Computed values

amorphous InGaZnO$_4$ generated with a cooling rate of 3 K/ps, O atom (neighbours Ga at 1.83 Å (which has 4 O), Zn at 1.92 Å (4 O), Zn at 1.93 Å (4 O)), defect-free quenched configuration #1
functional: HSE06 ΔSCF on r²SCAN geometries
remark: not checked against measurements; a learned potential made the glass
O 1s chemical shift in binding energy, referenced to the average of all O sites in the defect-free film: -0.20 eV

bare Mo(110), O atom (in CO; bonded to C, and to 2 Mo of the surface) of the adsorbed product of the step Ru(dmbd)(CO)3 → Ru(dmbd)(CO)2* + CO* (dmbd = 2,3-dimethylbutadiene), coverage 0.89 per nm²
functional: PBEsol ΔSCF on r²SCAN+rVV10 geometries
remark: not checked against measurements; the product may have lower forms
work-function-corrected O 1s binding-energy shift (φ of the adsorbate-free surface added) relative to C-bound O in the free Ru(dmbd)(CO)$_3$ molecule: -2.65 eV

Pt(111) (clean surface), O atom (bonded to 3 Pt of the surface) of the adsorbed product of the step MoO2Cl2 → MoOCl2* + O*, surface coverage 0.94 nm⁻²
functional: PBEsol ΔSCF on r²SCAN+rVV10 geometries
remark: not checked against measurements; the program warned about the relaxation's electronic state; the product may have lower forms
O 1s XPS chemical shift referenced to O bonded to Mo in the free MoO$_2$Cl$_2$ molecule after addition of the adsorbate-free surface's work function: -2.36 eV

Si(111), with one H on each top Si atom, O atom (in H2O4Ru; bonded to H and Ru, and to Si of the surface; one of 2 alike) of reacted RuO4 (split into Ru (on Si), 2 × OH (with H from the slab, on Si) and 2 × O (on Si)), coverage 0.87 per nm²
functional: PBEsol ΔSCF on r²SCAN+rVV10 geometries
remark: not checked against measurements; other products may be lower
O 1s XPS chemical shift referenced to the O atom bonded to Ru in the free RuO$_4$ molecule: -1.86 eV

amorphous In-Ga oxide (In:Ga = 1:1), O atom (neighbours Ga at 1.88 Å (which has 3 O), In at 2.12 Å (6 O), In at 2.17 Å (6 O); 3.1 Å from the defect) at an O vacancy (charge 0; the missing O was bonded to 1 In and 2 Ga; nearest metals Ga at 1.5 Å, Ga at 1.6 Å, In at 2.3 Å, In at 3.5 Å and Ga at 3.6 Å)
functional: HSE06 ΔSCF on r²SCAN geometries
remark: not checked against measurements; a learned potential made the glass; includes a lasting rearrangement of the glass
O 1s chemical shift in binding energy, referenced to the average of all O sites in the defect-free film: -0.48 eV

amorphous In-Ga-Zn oxide (In:Ga:Zn = 4:2:3), O atom (neighbours Zn at 2.00 Å (which has 4 O), Zn at 2.04 Å (4 O), Zn at 2.05 Å (4 O), In at 2.11 Å (4 O)), defect-free, quenched sample 4
functional: LAK ΔSCF on r²SCAN geometries
remark: not checked against measurements; a learned potential made the glass
O 1s chemical shift in binding energy, referenced to the average of all O sites in the defect-free film: 0.20 eV

In-Ga-Zn oxide (amorphous, 1:1:4 metal atomic ratio), O atom (neighbours Zn at 1.94 Å (which has 4 O), Zn at 1.96 Å (4 O), Zn at 1.97 Å (4 O), Zn at 2.05 Å (5 O)), defect-free quenched configuration #4
functional: HSE06 ΔSCF on r²SCAN geometries
remark: not checked against measurements; a learned potential made the glass
O 1s chemical shift in binding energy, referenced to the average of all O sites in the defect-free film: -0.14 eV

Al$_2$O$_3$-on-GaN heterostructure with (0001) substrate orientation, O atom (bonded to 3 Al at 1.75 to 2.05 Å; 2.9 Å from the defect's centre; 5.1 Å into the amorphous Al2O3 from the interface at the Ga face (0001) of GaN) at an O vacancy (charge 0; 3.6 Å into the amorphous Al2O3 from the interface at the Ga face (0001) of GaN) in a stack
functional: HSE06 ΔSCF
remark: atoms' shifts narrowly missed their lab check; one small model of the interface; the glass has partly ordered
core-level shift (CLS) of O 1s from its mean binding energy inside the pristine (defect-free) amorphous Al$_2$O$_3$: -0.83 eV

amorphous Ga2O3, O atom (neighbours Ga at 1.86 Å (which has 5 O), Ga at 1.90 Å (5 O), Ga at 1.91 Å (4 O)), defect-free, quenched sample 1
functional: HSE06 ΔSCF on r²SCAN geometries
remark: not checked against measurements; a learned potential made the glass
O 1s chemical shift in binding energy, referenced to the average of all O sites in the defect-free film: -0.10 eV

amorphous In-Ga-Zn oxide (In:Ga:Zn = 2:2:1), O atom (of a hydroxyl; neighbours Ga at 2.02 Å (which has 5 O), Zn at 2.07 Å (4 O), In at 2.48 Å (6 O); H at 0.979 Å; 0.98 Å from the defect) at interstitial H (charge +1; as a hydroxyl; nearest metals Ga at 2.5 Å, Zn at 2.6 Å, In at 2.8 Å, In at 2.8 Å and In at 3.0 Å)
functional: LAK ΔSCF on r²SCAN geometries
remark: a learned potential made the glass; without the cell's charged background, about 0.2 eV higher per unit of positive charge
O 1s chemical shift in binding energy, referenced to the average of all O sites in the defect-free film: 1.84 eV

SiO$_2$/Si$_{0.5}$Ge$_{0.5}$(001) stack (unstrained substrate), O atom (bonded to 2 Si at 1.62 to 1.63 Å with an angle of 148°; 4.8 Å into the amorphous SiO2 from the interface) in a stack
functional: HSE06 ΔSCF
remark: atoms' shifts narrowly missed their lab check; one small model of the interface; the alloy is an ordered stand-in
ΔE$_B$(O 1s) referenced to the average line position inside the a-SiO$_2$ layer: 0.05 eV

amorphous-phase In$_2$O$_3$, O atom (of those within 4 Å) whose 1s level changes most at an O vacancy holding one H (charge +1)
functional: r²SCAN ΔSCF
remark: not checked against measurements; a learned potential made the glass; without the cell's charged background, about 0.2 eV higher per unit of positive charge; some sites include a lasting rearrangement of the glass
mean O 1s core-level binding-energy shift over 12 sites (relative to the O mean in the defect-free film): 0.05 eV
E$_b$(O 1s, lowest of 12 sites) − E$_b$(O 1s, defect-free film mean): -0.40 eV
O 1s chemical shift with respect to the average O 1s binding energy in the defect-free film, highest of 12 sites: 0.55 eV
mean shift in O 1s core-electron binding energy (ΔCEBE) across the 7 sites whose first coordination shell is 3 In, measured from the O average in the defect-free film: -0.09 eV
mean shift in O 1s core-electron binding energy (ΔCEBE) across the 5 sites whose first coordination shell is 4 In, measured from the O average in the defect-free film: 0.25 eV

amorphous Ga-Zn oxide (Ga:Zn = 1:2), O atom (neighbours Ga at 1.95 Å (which has 4 O), Zn at 1.99 Å (4 O), Zn at 2.14 Å (4 O), Zn at 2.15 Å (3 O); 2.77 Å from the defect) at an O vacancy holding one H (charge -1; as H on metal; the missing O was bonded to 2 Ga and 2 Zn; nearest metals Ga at 1.8 Å, Zn at 2.6 Å, Zn at 2.8 Å, Zn at 3.3 Å and Zn at 3.4 Å)
functional: r²SCAN ΔSCF
remark: not checked against measurements; a learned potential made the glass; metals trap two of the electrons, and in HSE06 such forms are almost never as stable as charge +1; includes a lasting rearrangement of the glass; without the cell's charged background, about 0.2 eV higher per unit of positive charge
O 1s chemical shift in binding energy, referenced to the average of all O sites in the defect-free film: -0.17 eV

non-crystalline Al$_2$O$_3$ layer over a non-crystalline InGaZnO$_4$ underlayer, O atom (bonded to 3 Al at 1.79 to 1.81 Å; 2.8 Å from the defect's centre; 1.5 Å into the amorphous Al2O3 from the interface) at an O vacancy with added N (charge -1; 0.1 Å into the amorphous InGaZnO4 from the interface) in a stack
functional: r²SCAN ΔSCF on HSE06 geometries
remark: atoms' shifts narrowly missed their lab check; one small model of the interface; includes a wider rearrangement of the stack
O 1s BE shift vs. the same atom without the defect: -0.45 eV

In-Ga-Zn oxide (amorphous, 5:1:3 metal atomic ratio), O atom (neighbours Ga at 1.81 Å (which has 4 O), Zn at 1.93 Å (4 O), In at 2.08 Å (5 O); 2.86 Å from the defect) at an O vacancy holding one H (charge +1; as H on metal; the missing O was bonded to 2 In, 1 Ga and 1 Zn; nearest metals Ga at 2.0 Å, In at 2.3 Å, In at 2.5 Å, Zn at 2.5 Å and In at 3.4 Å)
functional: r²SCAN ΔSCF
remark: not checked against measurements; a learned potential made the glass; without the cell's charged background, about 0.2 eV higher per unit of positive charge
O 1s chemical shift in binding energy, referenced to the average of all O sites in the defect-free film: 0.50 eV

sinoite (disilicon dinitride oxide), oxygen vacancy, charge +2, atom: O with 2 Si at 1.62 Å, 3.3 Å from the defect
functional: HSE06 ΔSCF on r²SCAN geometries
remark: such values missed their lab check
binding-energy shift of the O 1s photoemission peak from its position in the defect-free material: 1.32 eV

Ru(0001) (clean surface), O atom (in C8H10O2Ru; bonded to C, and to Ru of the surface; one of 2 alike) of the adsorbed product of the step Ru(dmbd)(CO)3 → Ru(dmbd)(CO)2* + CO* (dmbd = 2,3-dimethylbutadiene), surface coverage 0.99 nm⁻²
functional: r²SCAN ΔSCF on r²SCAN+rVV10 geometries
remark: not checked against measurements; the product may have lower forms
work-function-corrected O 1s binding-energy shift (φ of the adsorbate-free surface added) relative to C-bound O in the free Ru(dmbd)(CO)$_3$ molecule: -3.43 eV
initial-state part of the O 1s shift (relative to O bonded to C in gaseous Ru(dmbd)(CO)3, after adding the adsorbate-free surface's work function): -0.39 eV
final-state (screening) part of the O 1s shift (relative to O bonded to C in gaseous Ru(dmbd)(CO)3, after adding the adsorbate-free surface's work function): -3.04 eV

Al$_2$O$_3$-on-Al$_{0.25}$Ga$_{0.75}$N heterostructure with (0001) substrate orientation, O atom (bonded to 2 Al at 1.71 to 1.72 Å with an angle of 141°; 5.7 Å from the defect's centre; 1.5 Å into the amorphous Al2O3 from the interface at the N face (000-1) of Al0.25Ga0.75N) at an O vacancy (charge 0; 2.9 Å into the amorphous Al2O3 from the interface at the N face (000-1) of Al0.25Ga0.75N) in a stack
functional: PBEsol ΔSCF on HSE06 geometries
remark: atoms' shifts narrowly missed their lab check; one small model of the interface; the glass has partly ordered
O 1s BE shift vs. the same atom without the defect: -0.03 eV
ΔE$_B$^initial(O 1s) vs. the same atom without the defect: -0.04 eV
final-state relaxation contribution to the O 1s BE shift vs. the same atom with no defect: 0.01 eV

nitrided SiO$_2$ on the 4H-SiC{0001} faces, O atom (bonded to 2 Si at 1.66 Å with an angle of 118°; 2.6 Å from the defect's centre; 0.9 Å into the amorphous SiO2 from the interface at the Si face (0001) of 4H-SiC) at an O vacancy (charge 0; 0.9 Å into the amorphous SiO2 from the interface at the Si face (0001) of 4H-SiC) in a stack
functional: HSE06 ΔSCF
remark: atoms' shifts narrowly missed their lab check; one small model of the interface
O 1s BE shift vs. the same atom without the defect: -0.27 eV

non-crystalline La$_2$O$_3$ layer over a non-crystalline HfO$_2$ underlayer, O atom (bonded to 2 Hf at 2.05 to 2.09 Å and 2 La at 2.47 to 3.07 Å; 0.4 Å into the amorphous HfO2 from the interface) in a stack
functional: HSE06 ΔSCF
remark: atoms' shifts narrowly missed their lab check; one small model of the interface; includes this model's interface dipole
ΔE$_B$(O 1s) referenced to the average line position inside the a-La$_2$O$_3$ layer: 1.08 eV

amorphous In-Ga-Zn oxide (In:Ga:Zn = 2:1:1), O atom (of a hydroxyl; neighbours Ga at 1.92 Å (which has 5 O), Zn at 2.03 Å (5 O), In at 2.35 Å (4 O); H at 0.975 Å; 0.98 Å from the defect) at interstitial H (charge -1; as a hydroxyl; nearest metals Ga at 2.4 Å, Zn at 2.6 Å, Ga at 2.6 Å, Ga at 2.6 Å and In at 2.9 Å)
functional: HSE06 ΔSCF on r²SCAN geometries
remark: a learned potential made the glass; the structure isn't a minimum in HSE06; metals trap two of the electrons, and in HSE06 such forms are almost never as stable as charge +1; includes a lasting rearrangement of the glass; without the cell's charged background, about 0.2 eV higher per unit of positive charge
O 1s chemical shift in binding energy, referenced to the average of all O sites in the defect-free film: 2.52 eV

nitrogen-containing SiO$_2$ on the (001) surface of silicon, O atom (bonded to 2 Si at 1.63 to 1.65 Å with an angle of 153°; 3.2 Å from the defect's centre; 0.9 Å into the amorphous SiO2 from the interface) at an N dangling bond (backed by two Si) with Se in place of the N (charge 0; 2.1 Å into the amorphous SiO2 from the interface) in a stack
functional: HSE06 ΔSCF
remark: atoms' shifts narrowly missed their lab check; one small model of the interface
core-level shift (CLS) of O 1s from its mean binding energy inside the pristine (defect-free) amorphous SiO$_2$: -0.69 eV

cubic yttrium oxide, silicon at the yttrium position, charge +1, on the Y site with 6 O at 2.25 to 2.33 Å, atom: O with 3 Y at 2.14 to 2.16 Å, 3.0 Å from the defect
functional: HSE06 ΔSCF on r²SCAN geometries
remark: such values missed their lab check
binding-energy shift of the O 1s photoemission peak from its position in the defect-free material: -0.35 eV

HfO2/SiO2 on Si(001) (model 2), O atom (bonded to 3 Hf at 2.05 to 2.26 Å; 4.9 Å into the amorphous HfO2 from the SiO2/HfO2 interface nearest the channel's lower face) in a stack
functional: HSE06 ΔSCF
remark: atoms' shifts narrowly missed their lab check; one small model of the interface; includes this model's interface dipole
O 1s binding energy minus its mean inside the amorphous SiO$_2$ on the top side of the channel: -2.01 eV